1. Sn3Ge5S4Se4, two-dimensional structure, isotropic in-plane strain of +1%: GGA-PBEsol average electron effective mass 0.18 m0